Simulation summary

| formula | symmetry | system | method | result |
|---|---|---|---|---|
| orthorhombic CFe2SiU | Cmcm | - | r²SCAN | computed band gap 0.00 eV |
| tetragonal Ge2Ni2Pr(105) | I4/mmm | spin-restricted | r²SCAN | work function 3.70 eV |